First-principles data

- MgZnSiO4 (Imma), (001) in-plane biaxial strain of +0.8%: PBEsol lattice constant a 5.674 Å, lattice constant b 5.805 Å, lattice constant c 8.443 Å, density 4.341 g/cm³, mean distance to the nearest neighbour 1.856 Å, shortest distance from Zn to its first shell of neighbours 2.038 Å
- Li6AsPO8 (P23): PBEsol lattice constant a 5.409 Å, density 2.891 g/cm³, mean distance to the nearest neighbour 1.780 Å
- InGa3Al2N6 (P-4m2): PBE lattice constant a 3.236 Å, lattice constant c 13.77 Å, density 5.320 g/cm³, mean distance to the nearest neighbour 1.960 Å, shortest distance from In to its first shell of neighbours 2.144 Å, longest distance from In to its first shell of neighbours 2.144 Å
- InAlO3 (R32), +3% uniaxial strain along [1-100]: PBEsol lattice constant a 5.294 Å, lattice constant c 13.52 Å, density 5.888 g/cm³, mean distance to the nearest neighbour 1.966 Å, shortest distance from O to its first shell of neighbours 1.905 Å, longest distance from O to its first shell of neighbours 2.102 Å